{"compound": "triclinic TcY6SrSi8O28", "space_group": "P1, no. 1", "method": "DFT-r2SCAN", "remark": "the magnetic order is undecided", "magnetic moment [μ_B/atom]": 0.07}
{"compound": "orthorhombic Cu3Bi2LaO3Se3", "space_group": "Pmmn, no. 59", "system": "H interstitial", "method": "the study of a defect (r2SCAN, against HSE06's band edges)", "defect formation energy for a midgap Fermi level, minimized over the allowed atomic chemical potentials [eV]": 1.75}
{"compound": "tetragonal TlLiO2", "space_group": "I41/amd, no. 141", "method": "r2SCAN+rVV10", "shear modulus μ [GPa]": 45, "Young's modulus [GPa]": 116}
{"compound": "orthorhombic Cu3Y2La4P3O6", "space_group": "Cmcm, no. 63", "method": "DFT-r2SCAN", "ρ_calc [g/cm^3]": 6.02, "formation energy with respect to competing phases [meV per atom]": 14, "atomisation energy per atom [eV per atom]": 6.06}
{"compound": "monoclinic SnGa2MgNa4O8", "space_group": "P2/m, no. 10", "system": "H interstitial", "method": "the study of a defect in HSE06 (with r2SCAN+rVV10's lattice and size correction)", "HSE06 ΔE_form(H_i, q = +1) at the top of the valence band with the chemical potential taken from H2 gas [eV]": -1.58}
{"compound": "CaAl2Si2-type Mg2BaAs2", "method": "HSE06 with spin-orbit coupling where it matters, averaged at 300 K, over all directions", "avg. mh* at the HSE06 level [mₑ]": 0.56}
{"compound": "Hf2CI2", "space_group": "P-3c1", "method": "r2SCAN+rVV10", "ρ_calc [g/cm^3]": 9.08, "formation energy with respect to competing phases [meV per atom]": 65, "atomisation energy per atom [eV per atom]": 5.77, "DOS at EF [per eV per atom]": 0.13}
{"compound": "trigonal ZrHf3AsN4Te", "space_group": "P-3m1, no. 164", "method": "DFT-r2SCAN", "magnetic moment [μ_B/atom]": 0.00}
{"compound": "monoclinic Hf2Cs2Te5", "space_group": "C2/m, no. 12", "method": "r2SCAN+rVV10", "mean atomic volume [Å^3/atom]": 37.2}
{"compound": "rhombohedral Cu2Ba2Te", "space_group": "R-3m, no. 166", "method": "DFT-r2SCAN", "ρ_calc [g/cm^3]": 5.50, "formation energy with respect to competing phases [meV per atom]": 123, "atomisation energy per atom [eV per atom]": 3.57, "DOS at EF [per eV per atom]": 0.33}
{"compound": "monoclinic AlBeMgCuS4", "space_group": "P21, no. 4", "method": "r2SCAN, averaged at 300 K, over all directions", "average effective mass of holes [mₑ]": 1.60}
{"compound": "rhombohedral Bi2SrSe4", "space_group": "R-3m, no. 166", "method": "vdW-DF-cx", "mean atomic volume [Å^3/atom]": 28.9}
{"compound": "TmCu3I3Cl3", "space_group": "C2/m", "system": "(112) surface", "method": "DFT-r2SCAN", "surface energy [J/m²]": 0.16}
{"compound": "monoclinic RbSbOF4", "space_group": "P21/m, no. 11", "method": "r2SCAN+rVV10", "bulk modulus [GPa]": 30}
{"compound": "La6XeO12", "space_group": "R-3", "method": "DFT-HSE06", "calculated minimum direct band gap [eV]": 2.44}
{"compound": "(101)-oriented orthorhombic AlMnTi2 surface", "space_group": "Pmma, no. 51", "system": "spin-restricted", "method": "DFT-r2SCAN", "surface energy [J/m²]": 2.24}
{"compound": "monoclinic Sc3SbS6", "space_group": "C2/m, no. 12", "method": "r2SCAN+rVV10", "magnetic moment [μ_B/atom]": 0.00}
{"compound": "orthorhombic BiPd5RhMg5", "space_group": "Pmmm, no. 47", "method": "DFT-r2SCAN", "shear modulus μ [GPa]": 35, "Young's modulus [GPa]": 94}
{"compound": "orthorhombic CoFe2B", "space_group": "Pnma, no. 62", "method": "DFT-r2SCAN", "ρ_calc [g/cm^3]": 7.73, "formation energy with respect to competing phases [meV per atom]": 128, "atomisation energy per atom [eV per atom]": 5.18, "DOS at EF [per eV per atom]": 0.52}
{"compound": "orthorhombic InTl2Pd", "space_group": "Cmce, no. 64", "method": "DFT-r2SCAN", "shear modulus μ [GPa]": 8, "Young's modulus [GPa]": 23}
{"compound": "HfMoC2", "space_group": "P63/mmc", "system": "(10-12) surface", "method": "DFT-r2SCAN", "surface energy [J/m²]": 2.67}
{"compound": "Mg3SeS2", "space_group": "Immm", "method": "r2SCAN+rVV10", "calculated bandgap energy [eV]": 2.94}
{"compound": "cubic Zn15GeTe16", "space_group": "I-43m, no. 217", "method": "DFT-HSE06", "calculated Eg (with SOC) [eV]": 1.55}
{"compound": "triclinic Ti2FeMnO6", "space_group": "P1, no. 1", "method": "r2SCAN+U", "O₂ evolution overvoltage [V]": 0.45, "ΔG_O* − ΔG_OH* [eV]": 1.68, "free energy of adsorption ΔG_ads of OH [eV]": 1.53, "absolute deviation of the OH* → O* reaction free energy from 1.6 eV [eV]": 0.08}